## trigonal Fe8Ga7BTe8O48 (space group P3)
HSE06 results
theoretical density: 5.99 g/cm^3
energy relative to the most stable decomposition products: 86 meV/atom

## hexagonal SrCu (space group P63/mmc)
optB86b-vdW results
net spin moment: 0.00 μB per atom